DFT results

GaAs, Mg-on-Ga substitution next to an O-on-As substitution, most stable geometry for each charge state by DD-r2SCAN -> lowest principal value of the force dipole tensor at defect charge q = -1, Fermi level at the top of the valence band (positive when it dilates the crystal) -10.0 eV, middle eigenvalue of the elastic dipole tensor, charge state -1, E_F at the valence band maximum (positive for lattice expansion) -9.0 eV, largest principal value of the elastic dipole tensor in charge state -1 with the Fermi level at the VBM (positive for lattice expansion) 1.5 eV
one N atom replacing one O atom in amorphous In-Zn oxide (In:Zn atomic ratio 1:2), host O site with Zn/In/Zn/In neighbours originally at 2.00/2.08/2.09/2.09 Å by HSE06 (relaxed in HSE06) (remark: a learned potential made the glass; not checked against measurements, and a related check on crystals missed; one site in one model; may include the glass's own relaxation; includes a lasting rearrangement of the glass) -> (+/0) level's depth below the conduction band minimum -0.31 eV, (+/0) level relative to the valence band maximum 2.45 eV
gas-phase abstraction reaction of MoO2F2 with SiCl3 to give MoO2F and SiCl3F by transition-state theory with Eckart tunneling on ωB97M-V//ωB97X-D3(BJ) (remark: not checked against measurements; overstated, as the saddle lies below the reactants) -> log₁₀[k_∞(100 °C)/(cm³ molec⁻¹ s⁻¹)] -15.8, log₁₀[k_∞(200 °C)/(cm³ molec⁻¹ s⁻¹)] -15.7, log₁₀[k_∞(300 °C)/(cm³ molec⁻¹ s⁻¹)] -15.6, log₁₀[k_∞(400 °C)/(cm³ molec⁻¹ s⁻¹)] -15.5
dissociation of adsorbed OH into adsorbed H and O on Si/Ti-terminated Ti5Si3(0001) by RPBE//rev-vdW-DF2 (remark: not checked against measurements; the program warned about an electronic state; an adsorbed atom has sunk below the surface) -> reaction energy at infinite separation of the adsorbed species -2.00 eV
Zr2Al2O7 (amorphous), reaction Al-O + HCl → Al-Cl + H-O of one molecule with one Al-O bond, at one 1.83 Å bond picked for a low product, with the attacked Al bonded to 5 O, and the leaving O to 2 Al and 1 Zr at angles of 111° and 127° to the bond, before the molecule comes by r2SCAN+rVV10 (remark: a learned potential made the glass) -> net atomic charge on the attacked Al (Bader) 2.50 e, q_Bader(leaving O) -1.53 e
zircon (ZrSiO4), Al-on-Si substitution, spin-polarized, total moment 2 μB at charge state +1 and 1 μB at charge state 0 by DD-r2SCAN (remark: the same atoms are lower as another defect) -> ΔQ in the one-dimensional configuration coordinate diagram (+1/0) 2.49 amu^½ Å, maximum displacement of any atom between the q = +1 and q = 0 geometries 0.19 angstrom
H_O in a-InGeO (In:Ge = 5:1), no. of sampled sites that can trap electrons: 12, Fermi level position: CBM by HSE06 (remark: a learned potential made the glass; not checked against measurements) -> proportion of sites with equilibrium charge state +1 100 %
CO adsorbed on the ZrAl3(110) surface, D0₂₃ structure, Al-terminated by detailed balance with unit sticking on r2SCAN+rVV10//rev-vdW-DF2 (remark: the same calculation in rev-vdW-DF2 missed its lab check on binding energies) -> log10(k_des/s⁻¹) at 200 °C 5.0, log10(k_des/s⁻¹) at 300 °C 6.8, log10(k_des/s⁻¹) at 400 °C 8.1